DFT results

When the band of the O-H stretch of hydrogen-bonded OH bonded to Mo (one mode per cell) at the reacting site after the step O-MoOCl3* + H2O → O-MoOCl2(OH)* + HCl (earlier: MoOCl4 binds at O-H and loses Cl as HCl) on SiO₂(101) (α-cristobalite, 4.9 single silanols/nm²) (cell area 1.6 nm²) is calculated with r2SCAN+rVV10 (remark: the product may have lower forms), the mean length of the stretching bonds is 0.996 Å, the Cartesian force constant between the bond's two atoms (along the bond) is 33.9 eV/Å² and the hydrogen-bond length from H to O is 1.67 Å.
We ran PBEsol on the band of the antisymmetric N-H stretch of NH2 bonded to Si (one mode per cell) at the reacting site after the step N-H* + HfI4 → N-HfI3* + HI on β-Si₃N₄(0001) functionalized with NH₂ at 6.0/nm² and NH at 6.0/nm² (cell area 1.5 nm²) (remark: the product may have lower forms) and found that its mean length of the stretching bonds is 1.022 Å.
We ran r2SCAN+rVV10 on the band of the symmetric C-H stretch of CH2 bonded to C and N (2 modes per cell) at the reacting site before the step O-H* + O-SiH2(NEt2)* → (O)2SiH2* + HNEt2 (earlier: SiH2(NEt2)2 binds at O-H and loses NEt2 as HNEt2) on amorphous InGaZnO₄ with 6.9 OH/nm² (cell area 1.2 nm²) (remark: one small patch, and a learned potential made the glass) and found that its mean length of the stretching bonds is 1.097 Å and its Cartesian force constant between the bond's two atoms (along the bond) is 28.4 eV/Å².
When the band of the antisymmetric C-H stretch of CH3 bonded to three Ru (6 modes per cell) at the reacting site after the step AlMe2* → AlMe* + Me* (earlier: AlMe3 monomer dissociates at its bond to Me) on bare (0001)-oriented Ru (cell area 1.0 nm²) is calculated with PBEsol (remark: one Me had left the Al atom beforehand, which the equation doesn't show; the product may have lower forms), the mean length of the stretching bonds is 1.134 Å.
When the band of the C-O stretch of CO bonded to Ru (the higher in wavenumber of 2 such; one mode per cell) at the reacting site after the step Ru(chd)(CO)3 → Ru(chd)(CO)2* + CO (chd = 1,3-cyclohexadiene) on hydroxylated α-Al2O3(0001), with 15.3 bridging OH per nm² (1.4 nm² cell) is calculated with rev-vdW-DF2 (remark: the product may have lower forms), the mean length of the stretching bonds is 1.167 Å.
We ran PBEsol on the band of the O-H stretch of OH bonded to Si (one mode per cell) at the reacting site after the step H2O(g) → OH* + H* (at the two atoms of one dimer (bare Si and bare Ge)) on silicon (001) (clean, 2x1 reconstruction) (cell area 2.4 nm²) (remark: the product may have lower forms) and found that its mean length of the stretching bonds is 0.973 Å.